Computed values

## Ba2Sc2Au2TeSe5 (Pm)
PET-MAD-S 1.6 (machine-learned potential) results
shear modulus (VRH average): 24.83 GPa
Young's modulus (Voigt–Reuss–Hill average): 63.34 GPa
highest zone-center phonon frequency of the computed cell: 252.2 cm⁻¹
ν (Hill average): 0.275
polycrystalline longitudinal sound velocity: 3.506 km/s
aggregate shear-wave velocity VS: 1.952 km/s

## Cs2MgSn (Cmcm)
PET-OMat-S (machine-learned potential) results
shear modulus (VRH average): 4.49 GPa
Young's modulus (Voigt–Reuss–Hill average): 11.73 GPa
highest zone-center phonon frequency of the computed cell: 278.9 cm⁻¹
ν (Hill average): 0.306
polycrystalline longitudinal sound velocity: 2.148 km/s
aggregate shear-wave velocity VS: 1.135 km/s

## Ga4PBi3 (P-43m)
PET-OMat-S (machine-learned potential) results
shear modulus (VRH average): 20.45 GPa
Young's modulus (Voigt–Reuss–Hill average): 52.43 GPa
C11: 59.61 GPa
C12: 30.33 GPa
C44: 25.58 GPa
ν (Hill average): 0.282

## Bi2Na5Cs (P3m1)
r2SCAN meta-GGA results
shear modulus (VRH average): 7.28 GPa
Young's modulus (Voigt–Reuss–Hill average): 18.39 GPa
C11: 33.17 GPa
C12: 11.33 GPa
C13: 4.47 GPa
C33: 17.46 GPa

## ZrH2S2 (C2/m)
rev-vdW-DF2 results
shear modulus (VRH average): 11.71 GPa
Young's modulus (Voigt–Reuss–Hill average): 28.52 GPa
ν (Hill average): 0.218

## CsFr3H4O4 (P1)
DFT (PBEsol) results
shear modulus (VRH average): 10.97 GPa
Young's modulus (Voigt–Reuss–Hill average): 28.40 GPa
highest zone-center phonon frequency of the computed cell: 3333 cm⁻¹
mixing energy relative to FrHO and CsHO in the Cmc21 structure: 0.924 meV per atom
ν (Hill average): 0.295
polycrystalline longitudinal sound velocity: 2.402 km/s

## Tl2BeSiTe4 (I-42m)
PET-OMat-S (machine-learned potential) results
shear modulus (VRH average): 12.16 GPa
Young's modulus (Voigt–Reuss–Hill average): 31.00 GPa
C11: 33.92 GPa
C12: 15.30 GPa
C13: 11.96 GPa
C33: 65.87 GPa

## MgZn3Mo4O16 (C2)
PET-OMAD-S (machine-learned potential) results
shear modulus (VRH average): 32.81 GPa
Young's modulus (Voigt–Reuss–Hill average): 91.38 GPa
highest zone-center phonon frequency of the computed cell: 859.7 cm⁻¹
mixing energy relative to ZnMoO4 and MgMoO4 in the P2/c structure: -0.264 meV per atom
ν (Hill average): 0.393
polycrystalline longitudinal sound velocity: 5.820 km/s

## YbHBr (P4/nmm)
r2SCAN meta-GGA results
shear modulus (VRH average): 18.00 GPa
Young's modulus (Voigt–Reuss–Hill average): 42.99 GPa
C11: 90.59 GPa
C12: 13.44 GPa
C13: 13.20 GPa
C33: 16.25 GPa

## Sc4BiTe3 (Cmmm)
PET-MAD-S 1.6 (machine-learned potential) results
shear modulus (VRH average): 31.73 GPa
Young's modulus (Voigt–Reuss–Hill average): 81.34 GPa
ν (Hill average): 0.282
polycrystalline longitudinal sound velocity: 4.108 km/s
aggregate shear-wave velocity VS: 2.265 km/s
elastic Debye temperature θD: 254.0 K

## In2TlRbI4 (P2/m)
r2SCAN meta-GGA results
shear modulus (VRH average): 5.69 GPa
Young's modulus (Voigt–Reuss–Hill average): 15.10 GPa
ν (Hill average): 0.327
polycrystalline longitudinal sound velocity: 2.160 km/s
aggregate shear-wave velocity VS: 1.096 km/s
elastic Debye temperature θD: 102.8 K

## Ba2SiSe2S2 (P21/m)
MACE-MPA-0 (machine-learned potential) results
shear modulus (VRH average): 7.94 GPa
Young's modulus (Voigt–Reuss–Hill average): 21.77 GPa
highest zone-center phonon frequency of the computed cell: 489.2 cm⁻¹
mixing energy relative to Ba2SiSe4 and Ba2SiS4 in the P21/m structure: 18.31 meV per atom
ν (Hill average): 0.371
polycrystalline longitudinal sound velocity: 3.039 km/s

## Cu4In3Bi (Pmm2)
MACE-MPA-0 (machine-learned potential) results
shear modulus (VRH average): 16.87 GPa
Young's modulus (Voigt–Reuss–Hill average): 46.40 GPa
highest zone-center phonon frequency of the computed cell: 206.1 cm⁻¹
ν (Hill average): 0.376
polycrystalline longitudinal sound velocity: 3.170 km/s
aggregate shear-wave velocity VS: 1.416 km/s

## Cd3Zn2S2Te3 (R3m)
DFT (PBEsol) results
shear modulus (VRH average): 16.80 GPa
Young's modulus (Voigt–Reuss–Hill average): 45.28 GPa
C11: 72.29 GPa
C12: 36.81 GPa
C13: 34.22 GPa
C33: 91.23 GPa

## Fe5Sb4 (I4/m)
SevenNet-l3i5 (machine-learned potential) results
remark: doubtful: it relaxed to a cell whose proportions differ from the given one's by over 8%
shear modulus (VRH average): 22.67 GPa
Young's modulus (Voigt–Reuss–Hill average): 60.74 GPa
C11: 97.31 GPa
C12: 73.98 GPa
C13: 45.79 GPa
C33: 68.67 GPa

## MoTa2Ti6 (P-3)
EAM (force field) results
remark: doubtful
shear modulus (VRH average): 44.17 GPa
Young's modulus (Voigt–Reuss–Hill average): 118.8 GPa
C11: 212.7 GPa
C12: 91.13 GPa
C13: 72.25 GPa
C33: 253.4 GPa

## Sc2SiGeO7 (P21)
rigid-ion Morse (force field) results
shear modulus (VRH average): 72.95 GPa
Young's modulus (Voigt–Reuss–Hill average): 187.0 GPa
highest zone-center phonon frequency of the computed cell: 1076 cm⁻¹
mixing energy relative to Sc2Si2O7 and Sc2Ge2O7 in the P21/c structure: 4.598 meV per atom
ν (Hill average): 0.282
polycrystalline longitudinal sound velocity: 7.944 km/s

## PtGeS2Se (C2/m)
rVV10 results
shear modulus (VRH average): 12.88 GPa
Young's modulus (Voigt–Reuss–Hill average): 34.04 GPa
ν (Hill average): 0.321

## Sc2AsSb (P4/mmm)
PET-OMat-S (machine-learned potential) results
shear modulus (VRH average): 39.67 GPa
Young's modulus (Voigt–Reuss–Hill average): 100.6 GPa
C11: 122.2 GPa
C12: 67.74 GPa
C13: 26.11 GPa
C33: 166.2 GPa

## In2MgSeSTe2 (P1)
DFT (PBEsol) results
shear modulus (VRH average): 13.81 GPa
Young's modulus (Voigt–Reuss–Hill average): 35.48 GPa
highest zone-center phonon frequency of the computed cell: 312.9 cm⁻¹
mixing energy relative to MgIn2Se2Te2 and MgIn2S2Te2 in the C2 structure: 0.251 meV per atom
ν (Hill average): 0.284
polycrystalline longitudinal sound velocity: 3.085 km/s

## ZnGePAs (Cc)
r2SCAN meta-GGA results
shear modulus (VRH average): 49.98 GPa
Young's modulus (Voigt–Reuss–Hill average): 123.6 GPa
ν (Hill average): 0.237
polycrystalline longitudinal sound velocity: 5.497 km/s
aggregate shear-wave velocity VS: 3.228 km/s
elastic Debye temperature θD: 385.5 K

## Mg2Zn8Se2Te5S3 (Pm)
SevenNet-l3i5 (machine-learned potential) results
shear modulus (VRH average): 19.11 GPa
Young's modulus (Voigt–Reuss–Hill average): 50.81 GPa
highest zone-center phonon frequency of the computed cell: 335.8 cm⁻¹
mixing energy relative to MgZn4SeTe4 and MgZn4SeS4 in the R3m structure: 19.43 meV per atom
ν (Hill average): 0.329
polycrystalline longitudinal sound velocity: 4.018 km/s

## Li2CsSb (Pmmn)
DFT (PBEsol) results
shear modulus (VRH average): 10.37 GPa
Young's modulus (Voigt–Reuss–Hill average): 25.80 GPa
ν (Hill average): 0.244
polycrystalline longitudinal sound velocity: 2.906 km/s
aggregate shear-wave velocity VS: 1.690 km/s

## Ca6Li2NaN3Te3 (C2/m)
PET-OMAD-S+D3(BJ) (machine-learned potential) results
shear modulus (VRH average): 49.67 GPa
Young's modulus (Voigt–Reuss–Hill average): 117.3 GPa
highest zone-center phonon frequency of the computed cell: 502.1 cm⁻¹
mixing energy relative to LiCa2NTe and NaCa2NTe in the P4/mmm structure: -0.943 meV per atom
ν (Hill average): 0.181
polycrystalline longitudinal sound velocity: 5.624 km/s

## Nb2Ti2ZrN5 (I4mm)
PET-OMAD-S (machine-learned potential) results
shear modulus (VRH average): 141.4 GPa
Young's modulus (Voigt–Reuss–Hill average): 361.4 GPa
C11: 459.4 GPa
C12: 245.3 GPa
C13: 131.4 GPa
C33: 508.4 GPa

## Ir8Hf (I4/mmm)
SevenNet-l3i5 (machine-learned potential) results
shear modulus (VRH average): 110.9 GPa
Young's modulus (Voigt–Reuss–Hill average): 296.7 GPa
C11: 464.5 GPa
C12: 178.1 GPa
C13: 260.9 GPa
C33: 411.7 GPa

## In2Cu3 (P-3m1)
SevenNet-0 (machine-learned potential) results
shear modulus (VRH average): 13.21 GPa
Young's modulus (Voigt–Reuss–Hill average): 37.64 GPa
C11: 111.7 GPa
C12: 84.86 GPa
C13: 63.31 GPa
C33: 110.1 GPa

## CsSr2O6I (R3)
DFT (PBEsol) results
shear modulus (VRH average): 21.38 GPa
Young's modulus (Voigt–Reuss–Hill average): 57.54 GPa
C11: 106.5 GPa
C12: 53.02 GPa
C13: 46.71 GPa
C33: 70.13 GPa

## SrBaNaO6I (F-43m)
WC results
shear modulus (VRH average): 53.91 GPa
Young's modulus (Voigt–Reuss–Hill average): 134.3 GPa
highest zone-center phonon frequency of the computed cell: 704.9 cm⁻¹
ν (Hill average): 0.245
polycrystalline longitudinal sound velocity: 5.368 km/s
aggregate shear-wave velocity VS: 3.118 km/s

## Bi3PS3 (P21/m)
DFT (PBEsol) results
shear modulus (VRH average): 27.78 GPa
Young's modulus (Voigt–Reuss–Hill average): 69.12 GPa
ν (Hill average): 0.244
polycrystalline longitudinal sound velocity: 3.438 km/s
aggregate shear-wave velocity VS: 2.000 km/s
elastic Debye temperature θD: 223.7 K

## BeCs4As2 (R-3m)
HSE06 hybrid DFT results
shear modulus (VRH average): 6.02 GPa
Young's modulus (Voigt–Reuss–Hill average): 15.70 GPa
C11: 22.33 GPa
C12: 10.62 GPa
C13: 5.53 GPa
C33: 31.76 GPa

## zinc blende ScN
DFT (PBEsol) results
shear modulus (VRH average): 44.30 GPa
Young's modulus (Voigt–Reuss–Hill average): 120.9 GPa
C11: 178.7 GPa
C12: 134.5 GPa
C44: 70.32 GPa
ν (Hill average): 0.365